| Crystal | Space group | Case | Method | Remark | Result |
|---|---|---|---|---|---|
| Co3FeS8 | R-3 | (0001) biaxial strain, ε = +1% | GGA-PBE | - | electronic DOS in a window of about ±0.4 eV centered on the Fermi energy 0.448 states/eV per atom; spin polarisation near the Fermi level 57.07 %; largest on-site spin moment 0.863 Bohr magnetons; E_strain 2.043 meV atom⁻¹; avg. in-plane stress (+ = tension) 2.481 GPa |
| InAu | P3m1 | (0001) biaxial strain, ε = -3% | GGA-PBE | - | electronic DOS in a window of about ±0.4 eV centered on the Fermi energy 0.339 states/eV per atom; E_strain 5.133 meV atom⁻¹; avg. in-plane stress (+ = tension) -1.150 GPa |
| Mn3RuO8 | Pm | [100] axis strained uniaxially by -0.8% | GGA-PBE | not the ground state; doubtful | electronic DOS in a window of about ±0.4 eV centered on the Fermi energy 0.237 states/eV per atom; spin polarisation near the Fermi level 37.25 %; largest on-site spin moment 2.781 Bohr magnetons; E_strain 0.231 meV atom⁻¹; σ (uniaxial, tension positive) -0.569 GPa |
| TiCrCN | Cm | at a pressure of 4.5 GPa | GGA-PBEsol | - | electronic DOS in a window of about ±0.4 eV centered on the Fermi energy 0.408 states/eV per atom; largest on-site spin moment 1.666 Bohr magnetons |
| AlGaNSb | Pc | +1.5% uniaxial strain along [001] | LAK | - | electronic DOS in a window of about ±0.4 eV centered on the Fermi energy 0.064 states/eV per atom |
| Hf2NbTi5Si8 | Pmm2 | +2.4% biaxial strain in the (010) plane | GGA-PBEsol | - | electronic DOS in a window of about ±0.4 eV centered on the Fermi energy 0.572 states/eV per atom; E_strain 8.287 meV atom⁻¹; avg. in-plane stress (+ = tension) 3.631 GPa |
| Ni2Co3Si10 | I4/mmm | -2.4% biaxial strain in (110), no Poisson relaxation | GGA-PBE | - | electronic DOS in a window of about ±0.4 eV centered on the Fermi energy 0.205 states/eV per atom; E_strain 18.74 meV atom⁻¹; avg. in-plane stress (+ = tension) -10.14 GPa |
| Co8MoNbTa2 | P3m1 | - | GGA-PBE | - | electronic DOS in a window of about ±0.4 eV centered on the Fermi energy 1.499 states/eV per atom; spin polarisation near the Fermi level -9.98 %; largest on-site spin moment 0.985 Bohr magnetons |